Calculated properties

| Formula | Space group | System | Method | Remark | Result |
|---|---|---|---|---|---|
| NiPdPt2 | P4/mmm | - | DFT (r2SCAN) | - | calculated electronic band gap 0.00 eV |
| Cd6Te5S | P-421m | - | r2SCAN+rVV10 | - | mass per unit volume 5.67 g/cm^3; ΔE vs. competing phases 13 meV per atom; cohesive energy (E_coh) 2.51 eV per atom |
| Ti6InGa | Fm-3m | - | DFT (r2SCAN) | - | mass per unit volume 5.70 g/cm^3; ΔE vs. competing phases 34 meV per atom; cohesive energy (E_coh) 4.41 eV per atom; density of states at the Fermi level 0.83 per eV per atom |
| V2Cd2C | P-3m1 | - | DFT (r2SCAN) | - | E_f -0.31 eV per atom |
| CdF2·H2O | P21 | - | r2SCAN+rVV10 | - | net magnetic moment μ 0.00 Bohr magnetons per atom |
| SrBeSi | P63/mmc | - | hybrid DFT (HSE06) | - | calculated electronic band gap 0.00 eV |
| Zn2BPN4 | I-4 | - | DFT (r2SCAN) | - | volume per atom 8.9 A^3/atom |
| CaY4Sb4Te | I4/mmm | - | DFT (PBEsol) | - | B0 60 GPa |
| Sr21B6N20 | Pm | - | DFT (r2SCAN) | - | E_f -1.02 eV per atom |
| Ti2TaMo3Ru | Pnma | - | DFT (r2SCAN) | - | mean E_vac for a set of vacancies 3.06 eV |
| GaTaTe | P4/nmm | - | DFT (r2SCAN) | - | B0 47 GPa |
| Ba2Cu3O6 | P42212 | - | hybrid DFT (HSE06) | - | calculated electronic band gap 1.91 eV |
| Ca5LaCu16Al7 | I4mm | - | BEEF-vdW | - | volume per atom 17.2 A^3/atom |
| Hg10GeTcSe4S8 (11-2) surface | P1 | - | r2SCAN+rVV10 | - | surface formation energy 0.35 J/m^2 |
| Hg9Zn11Se16S4 | I-4 | - | r2SCAN+rVV10 | - | E_f -0.56 eV per atom |
| Fe7CrW12O48 | R3 | - | r2SCAN+U | - | E_f -2.04 eV per atom |
| YZrGe2 | Pbcm | - | r2SCAN+rVV10 | - | B0 106 GPa |
| HfGaAl2 | I4/mmm | - | DFT (r2SCAN) | - | net magnetic moment μ 0.00 Bohr magnetons per atom |
| zinc-blende BePo | F-43m | interstitial H | the study of a defect (r2SCAN+rVV10, against HSE06's band edges) | - | ΔHf of the defect at EF = E_VBM + Eg/2 in its most favorable growth limit 1.34 eV |
| Sc5Te4Se4 | C2/m | - | r2SCAN+rVV10 | - | volume per atom 26.5 A^3/atom |
| Ta3Be2Si (010) surface | Cmcm | - | DFT (LDA) | - | electron work function 3.95 eV |
| Pt8Si3S | P4/nmm | - | DFT (r2SCAN) | - | volume per atom 16.9 A^3/atom |
| NaZnGa3GeTe4 | P213 | - | r2SCAN+rVV10 | - | E_f -0.44 eV per atom |
| RbBr3 (rubidium tribromide) | Pnma | - | r2SCAN+rVV10 | - | shear modulus G 6 GPa; modulus of elasticity 15 GPa |
| NbOsSi | Pnma | (013) surface | DFT (r2SCAN) | - | electron work function 4.50 eV |
| Mg6GeSe8 | Fm-3m | - | r2SCAN+rVV10 | - | E_f -1.20 eV per atom |
| MnFe4Co6Si | C2/m | - | DFT (r2SCAN) | - | mass per unit volume 8.05 g/cm^3; ΔE vs. competing phases 24 meV per atom; cohesive energy (E_coh) 4.86 eV per atom; density of states at the Fermi level 0.19 per eV per atom |
| Cd3Zn7Al4Se15 | P1 | - | DD-r2SCANH with spin-orbit coupling | - | calculated electronic band gap 3.00 eV |
| Ni2Cu2Zn3Sn | P-4m2 | - | hybrid DFT (HSE06) | - | mass per unit volume 8.71 g/cm^3; ΔE vs. competing phases 48 meV per atom |
| GeAsS3F (001) surface | C2/m | - | r2SCAN+rVV10 | about 2.7 eV less on a face of like energy | semilocal ionisation potential IP = E_vac − EV 7.82 eV; electron affinity at the semilocal level 5.46 eV |
| ZrGe2 (zirconium digermanide) | Cmcm | H interstitial | DFT (r2SCAN) | - | binding energy for single-H insertion -1.06 eV; change in cell volume induced by one extra hydrogen atom 5.0 Å3; change in the cell's net magnetic moment due to a single hydrogen interstitial 0.00 Bohr magnetons |
| Y3SbO7 | Cmcm | - | DFT (r2SCAN) | - | E_f -3.25 eV per atom |